r2SCAN+U gives Ba3TiNb2O9 [P-3m1] a largest gap in the phonon spectrum of 10 cm-1.
r2SCAN+U predicts that CaSc2VO6 [P1] has a largest gap in the phonon spectrum of 16 cm-1.
r2SCAN+U gives MnZr2TaO8 [C2/m] a largest gap in the phonon spectrum of 41 cm-1.
DFT (r2SCAN) predicts that SrTaO2N [Cc] has a largest gap in the phonon spectrum of 40 cm-1.